{"formula": "bare Cu(111) surface versus a methylated amorphous SiO2 surface used to model SiOCH, with 2.8 Si-CH3 and 1.4 OH per nm²", "case": "initial uptake of Si2Cl6 with no inhibitor, at 10 Pa precursor", "xc": "transition-state theory on r²SCAN+rVV10 (no better than guessing on published processes)", "remark": "this method missed its lab check on sticking probabilities; first steps on ideal surfaces, not a film's selectivity; one patch of a glass that a learned potential made; the slab may have a lower form; this approach missed its lab check on selectivity; uptake on Cu(111) may be too low", "log10 of the uptake selectivity for Cu(111) over SiOCH (ratio of rates) at 250 °C": 4.2, "log10 of the uptake selectivity for Cu(111) over SiOCH (ratio of rates) at 400 °C": 3.6, "log10 of the uptake selectivity for Cu(111) over SiOCH (ratio of rates) at 550 °C": 3.0}